First-principles data

We ran r²SCAN on ThTeS (Pnma) (elements: S and Te) and found that its energy of the cheapest swap of S and Te is 1.29 eV.